First-principles data

Crystal, System, Functional, Remark, Dissociation energy at 0 K [eV]
fragmentation pathway [BH(NH2)2]⁺ → B(NH2)2 + [H]⁺ (gas phase), -, ωB97M-V//ωB97X-D3(BJ), not checked against measurements, 8.73
gas-phase dissociation Si(SiMe3)Cl2⁺ → Si(SiMe3)Cl + Cl⁺, -, ωB97M-V//ωB97X-D3(BJ), not checked against measurements, 10.04
dissociation of gaseous Ga(SiH3)2⁻ into Ga(SiH3) and SiH3⁻, -, ωB97M-V//ωB97X-D3(BJ), not checked against measurements, 1.91
the gas-phase dissociation Y(SiH3)3⁻ → Y(SiH3)2 + SiH3⁻, -, ωB97M-V//ωB97X-D3(BJ), not checked against measurements, 2.77
the gas-phase dissociation ZrCl4(C2H4)⁺ (in loosely held pieces) → ZrCl3(C2H4)⁺ + Cl, -, ωB97M-V//ωB97X-D3(BJ), not checked against measurements; DFT may falsely share the charge between the ion's pieces, 1.46
gas-phase dissociation GaMe2(O2CH)⁺ → GaMe(O2CH)⁺ + CH3, -, ωB97M-V//ωB97X-D3(BJ), not checked against measurements, 0.76
gas-phase dissociation SiMe2F(NHSiMe3)⁺ → SiMeF(NHSiMe3) + CH3⁺, -, ωB97M-V//ωB97X-D3(BJ), not checked against measurements, 5.30
gas-phase reaction CBr2I2⁻ → CBrI2 + Br⁻, -, ωB97M-V//ωB97X-D3(BJ), not checked against measurements, 0.80
fragmentation pathway [SnBrI]⁺ → SnBr + [I]⁺ (gas phase), -, ωB97M-V//ωB97X-D3(BJ), not checked against measurements, 3.85
gas-phase dissociation Ta(CH2Ph)Cl4⁺ → TaCl4 + CH2Ph⁺, -, ωB97M-V//ωB97X-D3(BJ), not checked against measurements, 0.92
gas-phase dissociation Si(CH2Ph)Cl3⁺ → SiCl3 + CH2Ph⁺, -, ωB97M-V//ωB97X-D3(BJ), not checked against measurements, 2.10
gas-phase dissociation Te(NMe2)(OH)⁺ → Te(OH)⁺ + NMe2, -, ωB97M-V//ωB97X-D3(BJ), not checked against measurements, 3.00
the gas-phase dissociation MnH2⁻ → MnH⁻ + H, -, ωB97M-V//ωB97X-D3(BJ), not checked against measurements, 2.68
gas-phase dissociation RuCpMe⁺ → RuCp⁺ + CH3, -, ωB97M-V//ωB97X-D3(BJ), not checked against measurements, 1.71
dissociation of gas-phase WHF4⁺ into WF4⁺ and H, -, ωB97M-V//ωB97X-D3(BJ), not checked against measurements, 2.29
gas-phase dissociation WO2(NMe2)⁺ → WO(NMe2)⁺ + O, -, ωB97M-V//ωB97X-D3(BJ), not checked against measurements; a ground state's spin is unsure; spin-contaminated, 6.39
gas-phase dissociation ZnHMe⁺ → ZnH⁺ + CH3, -, ωB97M-V//ωB97X-D3(BJ), not checked against measurements, 1.47
the gas-phase dissociation CFBrI2⁻ → CFBrI + I⁻, -, ωB97M-V//ωB97X-D3(BJ), not checked against measurements, 0.63
gas-phase dissociation InMe(O2CH)⁻ → InMe⁻ + O2CH, -, ωB97M-V//ωB97X-D3(BJ), not checked against measurements, 4.83
the gas-phase dissociation Ti(C5Me5)⁻ → Ti + C5Me5⁻, -, ωB97M-V//ωB97X-D3(BJ), not checked against measurements; a ground state's spin is unsure, 2.44
gas-phase dissociation W(CO)5(CNMe)⁺ → W(CO)4(CNMe) + CO⁺, CNMe: methyl isocyanide, ωB97M-V//ωB97X-D3(BJ), not checked against measurements; far from the other functionals, 8.88
gas-phase dissociation GaMe2(OEt)⁺ → GaMe(OEt) + CH3⁺, -, ωB97M-V//ωB97X-D3(BJ), not checked against measurements, 4.28
the gas-phase dissociation GaMe(Me-amd)⁺ → Ga(Me-amd)⁺ + CH3, "Me-amd: N,N'-dimethylacetamidinato", ωB97M-V//ωB97X-D3(BJ), not checked against measurements, 3.47
gas-phase dissociation AlMe2(O2CH)⁻ → AlMe(O2CH)⁻ (rearranged) + CH3, -, ωB97M-V//ωB97X-D3(BJ), not checked against measurements; the ion is at best metastable, 2.43